Within HSE06, the H–Mg complex (Hᵢ–Mg_Si) in α-quartz silicon dioxide (space group P3₂21, #154) (ground-state configuration in each charge state) (remark: not checked against measurements) is found to have a relaxation volume in charge state 0 of 29.4 Å³.
Within HSE06, the Sc–N complex (Sc_Hf–N_O) in monoclinic hafnium dioxide (space group P2₁/c, #14) (ground-state configuration in each charge state) (remark: not checked against measurements) is found to have a relaxation volume for q = +1, EF at the VBM of 1.6 Å³ and a V_rel (q = +1, EF = CBM) of 1.6 Å³.
The Si–C complex (Si_Al–C_Al) in corundum (aluminium oxide) (ground-state configuration in each charge state) was studied in DD-r²SCAN (remark: not checked against measurements), where its relaxation volume in charge state 0 equals -3.3 Å³, its rate of change of formation energy with (001) in-plane biaxial tensile strain at charge 0 equals 179 meV/% and its dE_f/dε (uniaxial stress ∥ [100], tensile ε > 0, q = 0) equals 63 meV/%.
S on C's site next to interstitial C in 4H-SiC (space group P63mc) (in its lowest form at each charge) was studied in DD-r²SCAN (remark: not checked against measurements), where its relaxation volume for q = +1, EF at the VBM equals 21.0 Å³, its V_rel (q = +1, EF = CBM) equals 21.5 Å³, its strain derivative of the defect formation energy, dE_f/dε, for biaxial tension in the (001) plane, q = +1, EF at the VBM equals -757 meV/%, its strain derivative of the defect formation energy for uniaxial stress along [100] (tensile strain positive), charge state +1, EF at the VBM, minimum over defect orientations equals -406 meV/% and its formation energy change per unit tensile strain under [100] uniaxial stress, highest value over orientations, q = +1, EF at the valence band maximum equals -140 meV/%.